DFT results

Formula	System	Functional	Nearest nonbonded approach of adsorbate H to surface Cu [Å]
hexamethyldisiloxane adsorbed on bare Cu(111)	not dissociated, surface concentration 0.67E14 cm-2	r2SCAN+rVV10	2.39